DFT results

Calculations on TaCoRh2 (space group P4/mmm) with r2SCAN yield a 450 nm reflectance of 62 %, a 550 nm reflectance of 61 %, a 633 nm reflectance of 60 % and a 650 nm reflectance of 60 %.
Calculations on titanium(III) oxyfluoride (space group P41212) with r2SCAN+U yield a Curie temperature of 27 K, a magnetic ordering temperature in the mean-field approximation of 50 K, a paramagnetic Curie–Weiss temperature of 50 K, a magnon bandwidth of 63 meV, a magnon stiffness of 22 meV Å² and a micromagnetic exchange constant of 0.25 pJ/m. As measured, TiOF (rutile, P42/mnm) has a Curie-Weiss temperature of -77 K.